DFT results

wurtz-stannite Ag2CdSiS4, Pt substitutional on Ag (PtAg) by the study of a defect (r2SCAN, along one configuration coordinate) → FWHM of the defect emission band at 300 K 0.40 eV, Huang-Rhys factor of the defect 26.9